First-principles data

formula  symmetry  case  method  work of adhesion to GaN(10−10) (r2SCAN) [J/m^2]  r2SCAN ratio of work of adhesion on GaN(10−10) to work of cohesion
Sc4CN3  No. 123  partner: GaN(10-10)  r2SCAN meta-GGA  2.70  1.05